Simulation summary

[r²SCAN] GaNi2LaSi (space group P4/nmm, #129): absorption of a small sphere in water (400 to 700 nm) = 22 μm²/μm³, absorption of a small sphere in water (700 to 1350 nm) = 6.9 μm²/μm³
[r²SCAN] Sn2Mn2Sc (space group I4/mmm, #139): absorption of a small sphere in water (400 to 700 nm) = 17 μm²/μm³, absorption of a small sphere in water (700 to 1350 nm) = 6.0 μm²/μm³
[r²SCAN] Pd12ZrLa3 (space group P4/mmm, #123): absorption of a small sphere in water (400 to 700 nm) = 8.9 μm²/μm³, absorption of a small sphere in water (700 to 1350 nm) = 4.0 μm²/μm³
[r²SCAN] Y2Ir7 (space group R-3m): absorption of a small sphere in water (400 to 700 nm) = 12 μm²/μm³, absorption of a small sphere in water (700 to 1350 nm) = 3.4 μm²/μm³